Computed values

[rev-vdW-DF2 with HSE06 band edges] C1 N4 Si2 (space group Aea2), point defect Re_{C}, μi = μi(pure element) for every species (remark: not converged with the cell's size; not checked against measurements): energy of defect formation with the Fermi level at the gap centre = 3.68 eV, q minimizing the formation energy E_f(q) at EF = Eg/2 above the VBM = -1 e
[RPBE] a 6-atom Zn cluster on bare TaC(100), lowest form found, unreacted with the surface (remark: the same calculation in r2SCAN+rVV10 missed its lab check; a larger cell may hold a lower, longer shape): binding energy per atom relative to isolated adatoms (positive = bound) = 0.35 eV, adatom detachment energy (one atom, final state an isolated adatom) = 0.41 eV, E_form per atom (vs. bulk metal) = 0.30 eV, cluster binding energy per atom with respect to atoms in vacuum (> 0 if bound) = 0.44 eV, fragmentation energy, N → 4 + 2 atoms, both fragments adsorbed = 0.51 eV, fragmentation energy, N → 3 + 3 atoms, both fragments adsorbed = 0.80 eV
[transition-state theory on PBEsol] a single Mo adatom on Cu(111) with Co in a quarter of its top layer (remark: not checked against measurements; functionals disagree on its spin; the added element's arrangement is assumed; the prefactor is assumed, and may be tenfold off): exchange frequency per pathway with a surface atom at 25 °C = 7.2e-08 s⁻¹, exchange frequency per pathway with a surface atom at 100 °C = 0.00065 s⁻¹, exchange frequency per pathway with a surface atom at 250 °C = 21 s⁻¹, exchange frequency per pathway with a surface atom at 400 °C = 6600 s⁻¹
[rev-vdW-DF2] saturated GaAs(110) with one Ga–OH bond per topmost Ga and one As–H bond per topmost As, band of the O-H stretch of weakly hydrogen-bonded OH bonded to Ga (one mode per cell) at the reacting site after the step O-H* + MoO2Cl2 → O-MoO2Cl* + HCl, cell area 1.4 nm² (remark: not checked against measurements; the product may have lower forms): out-of-plane IR intensity per cell = 4.3 km/mol
[r2SCAN] Ru_Si substitutional defect at the coincidence-site interface of tetragonal-phase MoSi₂(110) and Ta-terminated WC-structured TaN(0001), most stable site, solute coverage 1 atom per 0.71 nm², 4:9 coincidence cell, 0.1° rotation, TaN strained 2.8% and 2.5% (remark: an idealized interface, with no sites tried inside the TaN; may not be fully relaxed): minimum Ru-Si distance from the solute = 2.45 Å, minimum Ru-Ta distance from the solute = 2.55 Å, minimum Ru-Mo distance from the solute = 2.72 Å, QTAIM charge of the Ru solute = -0.90 e, Hirshfeld magnetic moment of the Ru solute = 0.00 μB, volume of the Voronoi polyhedron around the Ru solute = 14.4 Å3
[r2SCAN+rVV10] pristine Ir(111), band of the antisymmetric Si-C stretch of CH3 bonded to Si (mixed with the rock of CH3 bonded to Si; 2 modes per cell) at the reacting site after the step SiHMe3 → SiMe3* + H*, cell area 1.0 nm² (remark: such values missed their lab check in r2SCAN+rVV10; the product may have lower forms): intensity-weighted band centre (harmonic) = 669 cm⁻¹, harmonic wavenumber ν̃ of the deuterated analogue (D instead of H) = 527 cm⁻¹
[r2SCAN+rVV10] clean (111) face of In₂O₃ in the bixbyite structure, etch step SOCl2(g) → Cl (on 2 In) + SOCl (on 1 In and 1 O), with the surface's In-O parted (SOCl2 breaking its S-Cl bond), 1.78 nm² surface cell (remark: charges from the smooth valence density): transition-state Bader charge q of the reacting indium atom = 1.90 e, transition-state Bader charge q of the reacting oxygen atom = -1.15 e, transition-state Bader charge q of the reacting sulfur atom = 1.75 e, transition-state Bader charge q of the reacting chlorine atom = -0.47 e
[binary-encounter-Bethe (BEB) theory on G0W0 levels//ωB97X-D3(BJ)] gaseous BH2(NMe2), name: (dimethylamino)borane (remark: not checked against measurements): rate coefficient for ionization by electron impact (Maxwell–Boltzmann distribution, k_BT_e = 2 eV) = 1.9e-16 m³/s, rate coefficient for ionization by electron impact (Maxwell–Boltzmann distribution, k_BT_e = 3 eV) = 1.8e-15 m³/s, rate coefficient for ionization by electron impact (Maxwell–Boltzmann distribution, k_BT_e = 5 eV) = 1.3e-14 m³/s, rate coefficient for ionization by electron impact (Maxwell–Boltzmann distribution, k_BT_e = 10 eV) = 7.1e-14 m³/s
[LAK on r2SCAN geometries] non-crystalline In-Ga oxide of metal composition In:Ga = 1:2, O atom (bonded to 3 Ga; 3.19 Å from the defect) at an O vacancy holding one H (charge -1; as H on metal; the missing O was bonded to 1 In and 2 Ga; nearest metals Ga at 1.8 Å, In at 2.1 Å, Ga at 2.4 Å, In at 3.0 Å and Ga at 3.6 Å) (remark: such values missed their lab check; a learned potential made the glass; it may ionize in a larger cell; metals trap two of the electrons, and in HSE06 such forms are almost never as stable as charge +1): ¹⁷O C_Q = 5.70 MHz
[HSE06] 4H-SiC, (C_{Si}–Cl_{C}) defect complex, 4H polytype, C(h) and Si(k) sites, q = 0, S = 1/2, symmetry ~Cs: total spin population on the C atoms = 0.29 electrons, total spin population on the Cl atoms = 0.02 electrons, total spin population on the Si atoms = 0.69 electrons
[binary-encounter-Bethe (BEB) theory on G0W0 levels//ωB97X-D3(BJ)] gaseous HfCl(NMe2)2, name: chlorobis(dimethylamido)hafnium (remark: not checked against measurements): σ_max (total electron-impact ionization) = 26.1 Å², electron ionization (EI) cross-section peak energy = 70 eV
[r2SCAN+rVV10 on rev-vdW-DF2 geometries] unmodified TiN (100) surface, ordered monolayer of C6H6O (R-OH → RO* + ½ H2, R = phenyl) (remark: this kind of calculation missed its lab check; at one density or more, a ring has leant over, and binds through its carbons): coverage Γ of lowest E per molecule (tested at 3.2, 3.74 and 4.48) = 3.20 molecules/nm²
[LAK on r2SCAN geometries] amorphous Ga-Zn oxide (Ga:Zn = 1:5), Zn atom (bonded to 4 O; 3.60 Å from the defect) at an O vacancy holding one H (charge -1; as H on metal; the missing O was bonded to 4 Zn; nearest metals Zn at 1.6 Å, Zn at 1.7 Å, Zn at 1.7 Å, Zn at 2.2 Å and Zn at 3.5 Å) (remark: such values missed their lab check; a learned potential made the glass; metals trap two of the electrons, and in HSE06 such forms are almost never as stable as charge +1): ⁶⁷Zn quadrupole coupling C_Q (eQV_zz/h) = -14.1 MHz
[r2SCAN] vanadium aluminum carbide V₂AlC (space group P6₃/mmc), one B atom captured by the V monovacancy (remark: not checked against measurements): common logarithm of the vacancy content per matrix atom that puts half of the B in B–vacancy complexes at 100 °C = -24.7, common logarithm of the vacancy content per matrix atom that puts half of the B in B–vacancy complexes at 400 °C = -13.6, common logarithm of the vacancy content per matrix atom that puts half of the B in B–vacancy complexes at 800 °C = -8.5
[CCSD(T) with measured sublimation enthalpies and rev-vdW-DF2's formation energy of the solid] reaction TiF4(g) + 7/2 SiCl4(g) + 15/2 H2(g) → TiSi2(s) + SiHF3(g) + 1/2 SiF2(g) + 14 HCl(g): ΔH_298K for the reaction = 9.13 eV
[PBEsol on HSE06 geometries] ZrSiO4 (space group I41/amd), P on Si's site next to a vacancy of O, charge 0, spin 1/2, about Cs symmetry, nucleus: O with 1 P at 1.63 Å and 2 Zr at 2.16 to 2.25 Å, 4.31 Å from the atom with the most spin, mean of 2 alike: ¹⁷O A_iso = -29.2 MHz, anisotropic part b of the ¹⁷O hyperfine interaction (A∥ = a_iso + 2b) = -2.97 MHz, ¹⁷O quadrupole coupling constant = -4.38 MHz, net unpaired spin inside the atomic Voronoi polyhedron = 0.022 electrons
[PBEsol on r2SCAN geometries] Na_Ti substitutional defect in amorphous Ru₅₀Ti₅₀, averaged over the different sites (remark: not checked against measurements; a learned potential made the glass; only 1 site gave a value): site-substitution energy against elemental bulk Na and Ti = 3.36 eV
[r2SCAN] rutile GeO₂ (space group P4₂/mnm), point defect Heᵢ, at the global minimum of its migration energy profile (remark: not checked against measurements): P_min (q = 0), lowest principal value of the elastic dipole tensor Pij (P > 0 for expansion) = 2.1 eV, intermediate principal elastic dipole component, charge 0 (sign convention: positive = expansive) = 2.3 eV, maximum eigenvalue of the elastic dipole tensor Pij for q = 0 (positive = expansive) = 10.9 eV
[HSE06 on r2SCAN geometries] cubic ZnS (F-43m) doped with I on 3.12% of the S sites (8.0×10²⁰ cm⁻³), neutral dopants on a regular lattice, r2SCAN cell of the dopant-free crystal, SOC off (remark: this method missed its lab check; the sampled k-points may miss some valleys): EF − EV = 4.296 eV, blue shift of the absorption edge = 1.040 eV, electron optical effective mass = 0.417 mₑ, unscreened plasma energy ħω_p = 1.62 eV
[HSE06 ΔSCF on r2SCAN+rVV10 geometries] ZrO₂(1̄11) (monoclinic, clean surface), C atom (in C9H24HfN3; bonded to 3 H and N; one of 3 alike) of the adsorbed product of the step Hf(NEtMe)4 → Hf(NEtMe)3* + NEtMe*, at a coverage of 0.75/nm² (remark: not checked against measurements; the product may have lower forms): core-level C 1s binding-energy shift relative to C bonded to 3 H and N in gaseous Hf(NEtMe)4, a mean over 4 such atoms = -0.21 eV
[r2SCAN+rVV10] am-HfO₂ with a surface F concentration of 6.7 at./nm², N atom (bonded to N) of intact adsorbed N2O, at a coverage of 0.84/nm² (remark: one small patch, and a learned potential made the glass; the surface is metastable, as it has a lower form): length of the N–N bond = 1.12 Å, z − z(top heavy atom of the adsorbate-free surface) = 1.0 Å
[RPBE//r2SCAN+rVV10] hydroxylated β-Ga₂O₃ (010) with 5.8 on-top OH/nm² and 5.8 bridging OH/nm², reaction O-H* + SiCl4 → O-SiCl3* + HCl (first ligand exchange), 1.37 nm² supercell (remark: not checked against measurements; includes a rearrangement of the surface; other bonds change too): adsorption energy E_ads of the reactant (negative = exothermic) = 1.14 eV
[r2SCAN ΔSCF on r2SCAN+rVV10 geometries] bare cubic TaN(100), distorted, Mo atom (bonded to 5 Cl, and to N and 2 Ta of the surface) of intact adsorbed MoCl5, coverage 0.65 per nm² (remark: not checked against measurements; the thin slab distorts; the surface is metastable, as it has a lower form; may be in another magnetic state; the slab is probably too thin, so it may be 0.4 eV off; less sure for a transition metal in a compound): Mo 3d5/2 core-level shift vs. Mo bonded to 6 C in gaseous molybdenum hexacarbonyl (adsorbate-free surface work function added) = -3.29 eV, initial-state part of the Mo 3d5/2 shift (relative to Mo bonded to 6 C in gaseous hexacarbonylmolybdenum, after adding the adsorbate-free surface's work function) = -0.11 eV, final-state (screening) part of the Mo 3d5/2 shift (relative to Mo bonded to 6 C in gaseous hexacarbonylmolybdenum, after adding the adsorbate-free surface's work function) = -3.18 eV
[G0W0@ωB97X-D3(BJ)//ωB97X-D3(BJ)] gaseous MoOCl(OH), name: chloro(hydroxo)oxomolybdenum (remark: not checked against measurements): negative of the energy of occupied level 1 relative to vacuum, counted from the highest, degenerate levels grouped = 9.0 eV, negative of the energy of occupied level 2 relative to vacuum, counted from the highest, degenerate levels grouped = 9.6 eV, negative of the energy of occupied level 3 relative to vacuum, counted from the highest, degenerate levels grouped = 11.7 eV, negative of the energy of occupied level 4 relative to vacuum, counted from the highest, degenerate levels grouped = 11.7 eV, negative of the energy of occupied level 5 relative to vacuum, counted from the highest, degenerate levels grouped = 12.2 eV, negative of the energy of occupied level 6 relative to vacuum, counted from the highest, degenerate levels grouped = 12.4 eV